Compound	Space group	System	Theory	Density of states N(E) averaged over approximately EF ± 0.4 eV [states/eV per atom]
HfZrCN	R3m	neutral Hf self-interstitial (Hf_i), cell size N_atoms = 28	PBE	0.264
Mo3Re	P4/mmm	neutral Mo vacancy (next to 8 Mo), 32-atom cell	r2SCAN	0.767
SnPbSi4Ge6	Pm	neutral Ge vacancy defect (Vac_Ge) (site 6 of 6), cell size N_atoms = 24	r2SCAN	0.211
TiN (titanium nitride)	I4/mmm	neutral N self-interstitial (N_i), (001)-oriented, in-plane biaxial strain of -4.5%, supercell size 32 atoms	LDA	0.334